Computed values

Task: estimate the RPBE//rev-vdW-DF2 result for the reaction CoCp(CO)2* + H* → Co(CO)2* + CpH* on Co/Si-terminated CoSi(100) (remark: only an estimate, as no saddle converged).
Answer: transition-state energy relative to the separately adsorbed reactants 1.20 eV

Task: estimate the rev-vdW-DF2 result for the surface reaction of acac ligands with adsorbed N2H4 to adsorbed Hacac and NH2NH on Ru(0001) (Hacac: acetylacetone (enol), acac: acetylacetonate) (remark: this method missed its lab check; close to its periodic image, so may depend on the cell's size; a lower minimum lies just before the saddle).
Answer: transition-state energy relative to the separately adsorbed reactants 0.17 eV

Q: What does RPBE//rev-vdW-DF2 give for the surface reaction MoO2Cl2* + Si* ⟶ MoO2Cl* + SiCl* on the Mo(111) slab (remark: the top lies below the separated reactants or products)?
A: The transition-state energy relative to the separately adsorbed reactants is 0.27 eV.

Task: estimate the rev-vdW-DF2 result for the reaction Rh(C2H4)2(Cp)* + O* → Rh(cyclo[CCHCHCHCH])(C2H4)2* + OH* on Rh(211) (remark: this method missed its lab check).
Answer: transition-state energy relative to the separately adsorbed reactants 1.37 eV

Task: estimate the rev-vdW-DF2 result for the reaction Ni(Me-amd)* + H* → Ni* + HMe-amd* on Al/Ni-terminated NiAl(110) (HMe-amd: N,N'-dimethylacetamidine, Me-amd: N,N'-dimethylacetamidinate) (remark: this method missed its lab check; the saddle is only one stage's, and another may be higher; DFT didn't follow the whole path).
Answer: transition-state energy relative to the separately adsorbed reactants 1.09 eV

Q: What does optB88-vdW//rev-vdW-DF2 give for the reaction IrCp(CO)2* + H* → Ir(CO)2* + CpH* on Si-terminated IrSi(011) (axes b < a < c) (remark: the same calculation in rev-vdW-DF2 missed its lab check; the saddle is only one stage's, and another may be higher; DFT didn't follow the whole path; an earlier saddle may be higher)?
A: The transition-state energy relative to the separately adsorbed reactants is 1.02 eV.

Task: estimate the optB88-vdW//rev-vdW-DF2 result for the conversion of TaNI3* + H* to TaNI2* + HI* on the N termination of ε-TaN(10-11) (remark: the same calculation in rev-vdW-DF2 missed its lab check; the barrier may be too low, as DFT didn't follow the whole path; the saddle is mainly another motion than the bond's breaking).
Answer: transition-state energy relative to the separately adsorbed reactants 2.54 eV

Task: estimate the RPBE//rev-vdW-DF2 result for the formation of HBr* and OH* from H2O* and Br* on the (001) facet of β-Mo2N terminated by both molybdenum and nitrogen (remark: only an estimate, as no saddle converged; the top lies below the separated reactants or products).
Answer: transition-state energy relative to the separately adsorbed reactants 1.22 eV